Formula, Space group, System, Method, Remark, Result
Li5BeMn2N3S, #7, (001)-oriented surface, r2SCAN, may be polar, specific surface energy 0.9 J/m^2
BeMnCrO4, #14, -, r2SCAN+U, -, incompressibility 197 GPa
LiFeSe2, #156, -, r2SCANh, -, calculated Eg (direct) 1.50 eV; mass density 3.93 g/cm³; formation energy with respect to competing phases 109 meV per atom
Ca11La3Sm2O14, #99, compare: mixture, PBEsol, 4f moments left out, PBEsol max. site moment 0.00 μB